Computed values

With DFT-r2SCAN, we obtain for TiGeO4 in Cmmm (remark: without LO-TO splitting) a top zone-centre optical mode of 826 1/cm.

With PBE+U, we obtain for cubic Mn2Zn2OF6 in Fd-3m a magnetic moment of 0.0 μB/atom.